Calculated properties

Crystal, System, Functional, Remark, Ruthenium 3d5/2 core-electron binding energy shift (ΔCEBE) from the same level in the substrate [eV]
bare RuAl(110) surface, "surface Ru atom (bonded to 6 Al and 4 Ru, and to Cl of the adsorbate; level with the adsorbate-free surface's top heavy atom; one of 3 alike) beside reacted WCl5 (split into Cl3W (on Al and Ru) and 2 × Cl (on Al and Ru)), 1.00 nm⁻² coverage", RPBE ΔSCF on r²SCAN+rVV10 geometries, "its lab check passed, but had no case like this; other products may be lower", -0.03